First-principles data

| compound | system | functional | remark | result |
|---|---|---|---|---|
| methylated amorphous SiO2 (a model of SiOCH), with 2.8 Si-CH3 and 1.4 OH per nm², carrying the product of Ru(chd)(CO)3 → Ru(chd)(CO)2* + CO | reaction Ru(chd)(CO)2* + H2 → Ru(chd)(CO)2(H2) (which leaves the surface), 1.45 nm² cell, gas at 10 Pa | transition-state theory on ωB97M-V//r2SCAN+rVV10 | not checked against measurements; one patch of a glass that a learned potential made; the slab may have a lower form | Arrhenius activation energy of the reaction from the adsorbed state (250 °C) 0.40 eV; log10 of the rate constant of the reaction from the adsorbed state in s⁻¹ (250 °C) 8.2; log10 of the reverse rate constant in s⁻¹ (250 °C) 8.1; log10 of the reaction probability per collision (250 °C) -3.9 |
| clean W(110) surface | reaction MoCl5 → MoCl5* (between the inhibitors) at a full inhibitor layer of hexanethiol (bound by HexSH → C6H13S* + ½ H2; 6.1 per nm²), less one molecule per cell,, 1.48 nm² cell, gas at 10 Pa | transition-state theory on r2SCAN+rVV10 | not checked against measurements; each molecule is taken to wait as the bound ion; from a constrained structure, not a true saddle; the adsorbed precursor is ionized, so this holds only at about one per cell; the inhibitors move aside, over an unknown barrier; the reference layer relaxed to a lower form; the top may be a constrained point on the way into the layer; with estimated vibrations | Arrhenius activation energy of the reaction from the adsorbed state (400 °C) 1.13 eV; log10 of the prefactor of the reaction from the adsorbed state in s⁻¹ (400 °C) 12.2; log10 of the rate constant of the reaction from the adsorbed state in s⁻¹ (400 °C) 3.7 |
| NH2/NH-terminated amorphous Si3N4 (4.3 NH2/nm², 4.3 NH/nm²) | reaction N-H* + Ru(cymene)(chd) → N-Ru(cymene)(chd·H)* (Ru(cymene)(chd) = (1,3-cyclohexadiene)(p-cymene)ruthenium) at a full inhibitor layer of acetic acid (bound by AcOH + NH2* → C2H3O2* + NH3; 4.3 per nm²), less one molecule per cell,, 1.16 nm² cell, gas at 10 Pa | transition-state theory on HSE06-D3(BJ)//r2SCAN+rVV10 | not checked against measurements; a spectator ligand has slipped on or left its metal; an unconfirmed saddle; its edge-sharing tetrahedra may be unusually reactive; one patch of a glass that a learned potential made; the slab has a lower form; with estimated vibrations | Arrhenius activation energy of the reaction from the adsorbed state (250 °C) 2.43 eV; log10 of the rate constant of the reaction from the adsorbed state in s⁻¹ (250 °C) -9.2; log10 of the reverse rate constant in s⁻¹ (250 °C) 4.2; log10 of the forward rate per site in s⁻¹, ignoring the reverse reaction (250 °C) -15.0 |
| model native oxide of Cu: Cu2O(100), bridging OH coverage 5.6 per nm² | reaction Ru(C6H6)(chd) → C12H13Ru* + H* (by C-H scission, and then H2O leaves to the gas, taking the surface's OH with it; Ru(C6H6)(chd) = (benzene)(1,3-cyclohexadiene)ruthenium), 1.43 nm² cell, gas at 10 Pa | transition-state theory on rev-vdW-DF2//r2SCAN+rVV10 | this method missed its lab check on sticking probabilities; a lower path may exist | Arrhenius activation energy of the reaction from the adsorbed state (250 °C) 1.38 eV; log10 of the rate constant of the reaction from the adsorbed state in s⁻¹ (250 °C) 0.0; log10 of the reverse rate constant in s⁻¹ (250 °C) 0.7; log10 of the reaction probability per collision (250 °C) -11.4 |
| OH-terminated amorphous Al2O3 (7.2 OH nm⁻²) | reaction [C5HF6O2]* + Mo(CO)6 → [C5HF6O2]Mo(CO)5* + CO at a full inhibitor layer of hexafluoroacetylacetone (enol) (bound by Hhfac + OH* → C5HO2F6* + H2O; 2.7 per nm²), 1.11 nm² cell, gas at 10 Pa | transition-state theory on rev-vdW-DF2//r2SCAN+rVV10 | not checked against measurements; from a constrained structure, not a true saddle; one patch of a glass that a learned potential made; the slab has a lower form; with estimated vibrations | Arrhenius activation energy of the reaction from the adsorbed state (250 °C) 1.93 eV; log10 of the rate constant of the reaction from the adsorbed state in s⁻¹ (250 °C) -6.3; log10 of the reverse rate constant in s⁻¹ (250 °C) 7.4; log10 of the reaction probability per collision (250 °C) -19.9 |
| bare TiN(100) | reaction Ru(tmm)(CO)3 → Ru(tmm)(CO)2* + CO* (Ru(tmm)(CO)3 = tricarbonyl(trimethylenemethane)ruthenium) at a full inhibitor layer of benzotriazole (bound by benzotriazole → C6H4N3* + ½ H2; 5.0 per nm²), less one molecule per cell,, 1.78 nm² cell, gas at 10 Pa | transition-state theory on rev-vdW-DF2//r2SCAN+rVV10 | not checked against measurements; a higher saddle may lie on the way; from a constrained structure, not a true saddle; with estimated vibrations | Arrhenius activation energy of the reaction from the adsorbed state (250 °C) 3.32 eV; log10 of the rate constant of the reaction from the adsorbed state in s⁻¹ (250 °C) -20.7; log10 of the reverse rate constant in s⁻¹ (250 °C) -0.1; log10 of the forward rate per site in s⁻¹, ignoring the reverse reaction (250 °C) -31.5 |
| bare Ru(0001) | reaction Ru(tmm)(CO)3 → Ru(tmm)(CO)2* + CO* (Ru(tmm)(CO)3 = tricarbonyl(trimethylenemethane)ruthenium) at a full inhibitor layer of iodoethane (bound by EtI → C2H4* + I* + ½ H2; 2.5 per nm²), 1.57 nm² cell, gas at 10 Pa | transition-state theory on r2SCAN+rVV10 | not checked against measurements; from a constrained structure, not a true saddle; the inhibitors move aside, over an unknown barrier; the top may be a constrained point on the way into the layer; with estimated vibrations | Arrhenius activation energy of the reaction from the adsorbed state (250 °C) 1.15 eV; log10 of the prefactor of the reaction from the adsorbed state in s⁻¹ (250 °C) 12.8; log10 of the rate constant of the reaction from the adsorbed state in s⁻¹ (250 °C) 1.7; log10 of the reverse rate constant in s⁻¹ (250 °C) -5.3; log10 of the reaction probability per collision (250 °C) -10.3 |
| OH-terminated amorphous Ta2O5 (4.7 OH nm⁻²) | reaction O-H* + Ru(tmm)(CO)3 → O-Ru(CO)3(tmm·H)* (Ru(tmm)(CO)3 = tricarbonyl(trimethylenemethane)ruthenium), 1.27 nm² cell, gas at 10 Pa | transition-state theory on optB88-vdW//r2SCAN+rVV10 | r2SCAN+rVV10 missed its lab check on sticking probabilities; a lower path may exist; one patch of a glass that a learned potential made; the slab has a lower form | Arrhenius activation energy of the reaction from the adsorbed state (250 °C) 1.00 eV; log10 of the rate constant of the reaction from the adsorbed state in s⁻¹ (250 °C) 3.2; log10 of the reverse rate constant in s⁻¹ (250 °C) 4.1; log10 of the forward rate per site in s⁻¹, ignoring the reverse reaction (250 °C) -0.9 |
| bare Cu(111) | reaction Mo(cht)(CO)3 → C10H7MoO3* + H* (by C-H scission; Mo(cht)(CO)3 = tricarbonyl(cycloheptatriene)molybdenum), 0.88 nm² cell, gas at 10 Pa | transition-state theory on optB88-vdW//r2SCAN+rVV10 | r2SCAN+rVV10 missed its lab check on sticking probabilities; crowded by its periodic images; the adsorbed molecule has a nearly broken bond | Arrhenius activation energy of the reaction from the adsorbed state (250 °C) 0.69 eV; log10 of the rate constant of the reaction from the adsorbed state in s⁻¹ (250 °C) 6.7 |
| OH-terminated amorphous HfO2 (6.7 OH nm⁻²) | reaction Hf(NMe2)4 → HfC8H24N4(H)* (in which the surface's O-H bond parts, with what it took from the surface in brackets; Hf(NMe2)4 = tetrakis(dimethylamido)hafnium) at a full inhibitor layer of trichloro(propyl)silane (bound by Si(nPr)Cl3 + H* → SiC3H7Cl2* + HCl; 2.5 per nm²), 1.19 nm² cell, gas at 10 Pa | transition-state theory on ωB97M-V//r2SCAN+rVV10 | not checked against measurements; one patch of a glass that a learned potential made; with estimated vibrations | Arrhenius activation energy of the reaction from the adsorbed state (250 °C) 0.56 eV; log10 of the rate constant of the reaction from the adsorbed state in s⁻¹ (250 °C) 4.2; log10 of the forward rate per site in s⁻¹, ignoring the reverse reaction (250 °C) -2.2 |
| hydroxylated m-ZrO2(-111) slab carrying 4.5 bridging OH per nm² | reaction Ru(tmm)(CO)3 → Ru(tmm)(CO)2* + CO (Ru(tmm)(CO)3 = tricarbonyl(trimethylenemethane)ruthenium) at a full inhibitor layer of (dimethylamino)trimethylsilane (bound by SiMe3(NMe2) + H* → SiC3H9* + C2H7N; 3.0 per nm²), 1.33 nm² cell, gas at 10 Pa | transition-state theory on optB88-vdW//r2SCAN+rVV10 | not checked against measurements; from a constrained structure, not a true saddle; with estimated vibrations | Arrhenius activation energy of the reaction from the adsorbed state (250 °C) 4.05 eV; log10 of the rate constant of the reaction from the adsorbed state in s⁻¹ (250 °C) -26.1; log10 of the reaction probability per collision (250 °C) -39.1 |
| AlN(0001) with 75% of the surface Al atoms bearing NH2 and 25% bearing NH3 | reaction N-H* + Mo(NMe2)4 → N-Mo(NMe2)3* + HNMe2 (Mo(NMe2)4 = tetrakis(dimethylamido)molybdenum), 1.00 nm² cell, gas at 10 Pa | transition-state theory on rev-vdW-DF2//r2SCAN+rVV10 | this method missed its lab check on sticking probabilities; a lower path may exist; crowded by its periodic images; its electronic state is in doubt; the polar slab has an unscreened field | Arrhenius activation energy of the reaction from the adsorbed state (250 °C) 1.71 eV; log10 of the rate constant of the reaction from the adsorbed state in s⁻¹ (250 °C) -7.5; log10 of the reaction probability per collision (250 °C) -20.4 |